| formula | space group | system | method | result |
|---|---|---|---|---|
| NbFeAs4 | Cm | (20-1) surface, slab: large | RPBE | E_ads of COOH (RPBE) 0.12 eV |
| rhombohedral NbSbS2 | R-3m | (0001)-oriented surface, slab: large | RPBE | E_ads of COOH (RPBE) 0.01 eV; E_ads of HCOO (RPBE) 1.02 eV; RPBE adsorption energy difference (COOH minus HCOO) -1.010 eV |
| tetragonal Mn5GeB2 | I4/mcm | (001)-oriented surface, slab: large | RPBE | E_ads of COOH (RPBE) -0.67 eV; E_ads of HCOO (RPBE) -0.83 eV; RPBE adsorption energy difference (COOH minus HCOO) 0.17 eV |
| tetragonal Co5GeB2 | I4/mcm | (001)-oriented surface, slab: large | RPBE | E_ads of COOH (RPBE) -0.49 eV; E_ads of HCOO (RPBE) -0.81 eV; RPBE adsorption energy difference (COOH minus HCOO) 0.32 eV |
| rhombohedral In3Te2 | R-3m | (0001)-oriented surface | RPBE | E_ads of COOH (RPBE) 0.48 eV |
| tetragonal HfNi4P4 | P4/mmm | (001)-oriented surface, slab: large | RPBE | E_ads of COOH (RPBE) -0.24 eV; E_ads of HCOO (RPBE) -0.30 eV; RPBE adsorption energy difference (COOH minus HCOO) 0.06 eV |
| hexagonal TiNb2S6 | P6_3/mcm | (0001)-oriented surface, slab: large | RPBE | E_ads of COOH (RPBE) 0.09 eV |
| Fe5Ga2Si | I4/mmm | (100) surface | RPBE | E_ads of COOH (RPBE) -0.88 eV; E_ads of HCOO (RPBE) -1.57 eV; RPBE adsorption energy difference (COOH minus HCOO) 0.69 eV |
| trigonal MgAlSi2Te6 | P312 | (0001)-oriented surface, slab: large | RPBE | E_ads of COOH (RPBE) 0.28 eV |
| tetragonal AgCuCdInS4 | I-4 | slab: large | RPBE | E_ads of COOH (RPBE) -0.97 eV; E_ads of HCOO (RPBE) -0.07 eV |
| Cu2Cd5InS8 | Pm | (110) surface | RPBE | E_ads of COOH (RPBE) -0.51 eV; E_ads of HCOO (RPBE) 0.31 eV; RPBE adsorption energy difference (COOH minus HCOO) -0.82 eV |
| monoclinic Ag7Ga6Te13 | C2 | (001)-oriented surface, slab: large | RPBE | E_ads of COOH (RPBE) -0.42 eV; E_ads of HCOO (RPBE) -0.36 eV; RPBE adsorption energy difference (COOH minus HCOO) -0.06 eV |
| tetragonal Co6AlSi | P4/mmm | (112)-oriented surface | RPBE | E_ads of COOH (RPBE) -0.65 eV; E_ads of HCOO (RPBE) -1.29 eV; RPBE adsorption energy difference (COOH minus HCOO) 0.64 eV |
| FeCoAlGe | F-43m | (110) surface, slab: large | RPBE | E_ads of COOH (RPBE) -1.02 eV; E_ads of HCOO (RPBE) -1.34 eV; RPBE adsorption energy difference (COOH minus HCOO) 0.32 eV |
| L12 CuAu3 | - | (111)-oriented surface | RPBE | E_ads of COOH (RPBE) 0.22 eV; E_ads of HCOO (RPBE) -0.14 eV; RPBE adsorption energy difference (COOH minus HCOO) 0.36 eV |
| monoclinic Rb4Fe16GeTe19 | C2 | (001)-oriented surface, slab: large | RPBE | E_ads of COOH (RPBE) -0.53 eV; E_ads of HCOO (RPBE) -1.13 eV; RPBE adsorption energy difference (COOH minus HCOO) 0.59 eV |
| monoclinic Ni12Au7Ga4 | C2/m | (001)-oriented surface | RPBE | E_ads of COOH (RPBE) -0.47 eV; E_ads of HCOO (RPBE) -0.26 eV; RPBE adsorption energy difference (COOH minus HCOO) -0.21 eV |
| tetra-auricupride (CuAu) | - | (101)-oriented surface | RPBE | E_ads of COOH (RPBE) 0.24 eV; E_ads of HCOO (RPBE) -0.39 eV; RPBE adsorption energy difference (COOH minus HCOO) 0.63 eV |
| cubic Mn2CoAl | F-43m | (110)-oriented surface | RPBE | E_ads of COOH (RPBE) -1.25 eV; E_ads of HCOO (RPBE) -1.51 eV; RPBE adsorption energy difference (COOH minus HCOO) 0.27 eV |
| hexagonal MgFe6Ge6 | P6/mmm | (0001)-oriented surface | RPBE | E_ads of COOH (RPBE) 0.10 eV; E_ads of HCOO (RPBE) -0.50 eV; RPBE adsorption energy difference (COOH minus HCOO) 0.59 eV |